Simulation summary

1. InGaAl4As6 (space group Cm), neutral As vacancy (site 1 of 6), 36-atom cell, from the pure elements: HSE06 (remark: doubtful: it includes the strain energy of another functional's geometry) defect formation enthalpy ΔHf 4.26 eV
2. TiMnIrZn, (110) thin film, ~8 Å thick, outermost Ti replaced by Hf: PBEsol net magnetization 0.65 μ_B/atom